Simulation summary

1. zinc oxide (ZnO), substitutional Pt impurity at the Zn site (Pt_Zn), charge -1, spin 1/2, about Cs symmetry, nucleus: Zn with 4 O at 1.98 to 1.99 Å, 2.85 Å from the atom with the most spin, mean of 2 alike: r²SCAN on HSE06 geometries (remark: the sign means little, as η is near 1) eQV_zz/h (⁶⁷Zn) 6.24 MHz
2. c-indium oxide, N-Zn pair (N_O–Zn_In), charge -1, spin 1/2, on the In site with 6 O at a mean 2.19 Å, about C1 symmetry, nucleus: Zn with 5 O at 2.01 to 2.22 Å, part of the defect, 2.63 Å from the atom with the most spin: r²SCAN on HSE06 geometries (remark: the sign means little, as η is near 1) eQV_zz/h (⁶⁷Zn) 10.7 MHz